Calculated properties

With DFT (PBEsol), we obtain for MgGa3 [#139] a density of electronic states g(E) within roughly 0.4 eV on either side of the Fermi level of 0.360 states/eV per atom.

With mBEEF, we obtain for Nb4MnFe3 [#229] a density of electronic states g(E) within roughly 0.4 eV on either side of the Fermi level of 0.739 states/eV per atom, a spin polarization near EF of 38.10 % and a largest atomic spin magnetic moment of 1.767 μ_B.

Calculations on Cd substituting for Bi (site 2 of 2) in Sr2Bi2O5 [Pnma] (1 in 8) with r2SCAN meta-GGA yield a unit cell dimension a of 14.39 Å, a cell parameter along the b axis of 6.163 Å, a c lattice constant of 7.644 Å, a ⟨d⟩ from the doped site to its 3 NNs of 2.077 Å and a relative change in volume per atom of -0.676 %.

Calculations on Y3Ir2NiAl3 [#189] with HSEsol yield a calculated energy band gap of 0.00 eV.

With SCAN+rVV10, we obtain for a (010) slab of Sn6SSe5 [#12] (18.9 Å thick film) a workfunction of 4.21 eV.

With DFT (PBEsol), we obtain for a (101) slab of Pt2Ni3Al5 [#123] (11.6 Å thick film) a workfunction of 4.41 eV.

With r2SCAN+D3(BJ)-ATM, we obtain for Ta2Pd [#129] a formation energy of -0.26 eV atom⁻¹.

Calculations on a neutral S-on-Ag antisite in Na2AgAsS4 [I-4] (32-atom cell) with r2SCAN meta-GGA yield a calculated largest energy gap near the Fermi level of 0.615 eV and a calculated E_gap (HOMO-LUMO) of 0.487 eV.

Calculations on ErAuSn [P63mc] with DFT (PBEsol) yield a formation energy of -0.86 eV atom⁻¹.

With SOGGA, we obtain for LaPt4Al3 [R-3m] a density of electronic states g(E) within roughly 0.4 eV on either side of the Fermi level of 0.312 states/eV per atom.

With BLYP, we obtain for Mg4Zn4SeTe7 [Pmm2] an atomic volume of 32.8 Å³/atom.

With r2SCAN+D4, we obtain for an As_{Se} center (next to 4 Zn) in MgZn2SSe2 [#44] (1/10 substitution) a calculated largest energy gap near the Fermi level of 1.766 eV and a calculated E_gap (HOMO-LUMO) of 0.290 eV.

Calculations on a (100) slab of Ga7Al3 [#12] (7.4 Å thick film) with HSE06 hybrid DFT yield a workfunction of 4.19 eV.

Calculations on a v_{O}^0 center in Ti9In3O2 [#164] (28-atom simulation cell, with respect to the elemental phases) with DFT (PBEsol) yield a defect formation energy of 5.57 eV.

Calculations on Sc5NiAg4 [P4/mmm] with HSE06 hybrid DFT yield a density of electronic states g(E) within roughly 0.2 eV on either side of the Fermi level of 0.586 states/eV per atom.

Calculations on CsRbBr2F2 [Cmcm] with r2SCAN meta-GGA yield an average electron effective mass of 1.42 mₑ.

With r2SCAN+D3(BJ), we obtain for a neutral O vacancy in YV4Cu3O12 [Im-3] (40-atom cell) a density of electronic states g(E) within roughly 0.4 eV on either side of the Fermi level of 0.315 states/eV per atom, a spin polarization near EF of 99.20 %, a M_tot per cell of 6 μ_B and a largest atomic spin magnetic moment of 1.046 μ_B.

Calculations on an As_{O} center (1-fold site) in shcherbinaite (vanadia) (1/20 substitution) with DFT (PBEsol) yield a substitution energy of 2.82 eV.

With HSE06 hybrid DFT, we obtain for a Mg_{i}^0 center in Mg3Y3RhPd2 [#157] (27-atom simulation cell, with respect to the elemental phases) (remark: doubtful: it includes the strain energy of another functional's geometry) a defect formation energy of 2.65 eV.

Calculations on Zr2Sn3S7Se3 [#8] with MACE-MPA-0+D3(BJ) (machine-learned potential) yield a lowest Γ-point phonon frequency excluding acoustic modes (imaginary reported as negative) of 37.99 cm^-1.

With r2SCAN meta-GGA, we obtain for an In_{Mg} center in Sr3Mg2Cu2As4 [#164] (x_In = 25%) a unit cell dimension a of 4.352 Å, a c lattice constant of 15.93 Å, a ⟨d⟩ from the doped site to its 4 NNs of 2.665 Å and a relative change in volume per atom of 1.278 %.

Calculations on Hf2PSe2 [#12] with r2SCAN+D3(BJ) yield a density of electronic states g(E) within roughly 0.4 eV on either side of the Fermi level of 0.266 states/eV per atom.

With r2SCAN meta-GGA, we obtain for a (110) film of Sc2FePt (approximately 11 Å thick, with Ru on the outermost Fe sites) a workfunction of 4.09 eV.

With HSE06 hybrid DFT, we obtain for Ti6WO12 [R-3] a calculated energy band gap of 0.00 eV.